| Compound | Symmetry | Case | Functional | Remark | Result |
|---|---|---|---|---|---|
| NiCu5 | No. 164 | (10-10) surface plane, 8.7 Å thick film | HISS | - | density of states within about 0.2 eV of the Fermi level 0.218 states/eV per atom; spin polarisation near the Fermi level -2.86 %; largest spin moment on one atom 0.976 μB |
| Au2Ga5 | No. 15 | (001) surface plane, 7.4 Å thick film | DFT (PBEsol) | - | density of states within about 0.2 eV of the Fermi level 0.374 states/eV per atom |
| Ge9C | No. 8 | (010) surface plane, 3.9 Å thick film | DFT (r2SCAN) | - | density of states within about 0.2 eV of the Fermi level 0.153 states/eV per atom |
| Y3AsS2 | No. 71 | - | hybrid DFT (HSE06) | - | density of states within about 0.2 eV of the Fermi level 0.324 states/eV per atom |
| TiFeCoSn | No. 216 | (110) surface plane, 6.3 Å thick film | DFT (PBEsol) | doubtful | density of states within about 0.2 eV of the Fermi level 0.857 states/eV per atom; spin polarisation near the Fermi level -29.02 %; largest spin moment on one atom 1.294 μB |
| BaRu2O6 | No. 55 | (100) surface plane, 6.0 Å thick film | DFT (r2SCAN) | - | density of states within about 0.2 eV of the Fermi level 0.499 states/eV per atom |
| Zr3Ir2NiZnAl2 | No. 38 | (010) surface plane, 18.3 Å thick film | DFT (PBEsol) | - | density of states within about 0.2 eV of the Fermi level 0.681 states/eV per atom |
| VO | P4/nmm | - | DFT (LDA) | - | density of states within about 0.2 eV of the Fermi level 0.763 states/eV per atom; mean Fermi velocity 3.406 10⁵ m/s |
| Pd2Au2AgCu2 | C2/m | (001) surface, 11.8 Å film | r²SCAN+SOC | - | density of states within about 0.2 eV of the Fermi level 0.301 states/eV per atom |
| Pt3Au2Cu4 | No. 12 | (100) surface plane, 16.0 Å thick film | hybrid DFT (HSE06) | - | density of states within about 0.2 eV of the Fermi level 0.270 states/eV per atom |
| ZrRu2Si2 | No. 139 | (100) surface plane, 6.1 Å thick film | vdW-DF2 | - | density of states within about 0.2 eV of the Fermi level 0.686 states/eV per atom |
| ScTi3 | No. 63 | (001) surface plane, 4.7 Å thick film | DFT (LDA) | - | density of states within about 0.2 eV of the Fermi level 1.545 states/eV per atom |
| BaPdAlSi2 | No. 119 | (100) surface plane, 8.6 Å thick film | DFT (r2SCAN) | - | density of states within about 0.2 eV of the Fermi level 0.375 states/eV per atom |
| V8Mo | No. 139 | (101) surface plane, 5.6 Å thick film | hybrid DFT (HSE06) | - | density of states within about 0.2 eV of the Fermi level 0.729 states/eV per atom |
| Pd3Te2 | No. 63 | (110) surface plane, 14.8 Å thick film | r²SCAN+SOC | - | density of states within about 0.2 eV of the Fermi level 0.558 states/eV per atom |
| Pd2Au6Al | - | (100) film, about 14 Å thick (on the ordered crystal's own axes), with Ag for the outermost Au | HISS+SOC | - | density of states within about 0.2 eV of the Fermi level 0.255 states/eV per atom |
| HfRuPtSi2 | No. 119 | (100) surface plane, 7.9 Å thick film | r²SCAN+rVV10+SOC | - | density of states within about 0.2 eV of the Fermi level 0.544 states/eV per atom |
| CaRuAsF | No. 129 | - | vdW-DF3-opt1 | - | density of states within about 0.2 eV of the Fermi level 0.241 states/eV per atom |
| NaZrS2 | No. 166 | (11-20) surface plane, 3.6 Å thick film | r²SCAN+SOC | - | density of states within about 0.2 eV of the Fermi level 0.903 states/eV per atom |
| Ag2In2Sn | No. 127 | (101) surface plane, 9.1 Å thick film | DFT (r2SCAN) | doubtful | density of states within about 0.2 eV of the Fermi level 0.360 states/eV per atom |
| La8Ag2Al | No. 12 | (010) surface plane, 7.7 Å thick film | BLYP | doubtful: the cells may differ in a second way, such as a distortion that only some of them made, so their differences needn't come from the stated change | density of states within about 0.2 eV of the Fermi level 1.449 states/eV per atom |
| NbW3Mo2 | No. 74 | (110) surface plane, 4.0 Å thick film | HISS | - | density of states within about 0.2 eV of the Fermi level 0.790 states/eV per atom |
| RhCo2Pt | No. 119 | (100) surface plane, 5.5 Å thick film | hybrid DFT (HSE06) | - | density of states within about 0.2 eV of the Fermi level 0.354 states/eV per atom; largest spin moment on one atom 2.474 μB |
| Y2PtAl | No. 123 | (110) surface plane, 5.0 Å thick film | SG4 | - | density of states within about 0.2 eV of the Fermi level 1.254 states/eV per atom |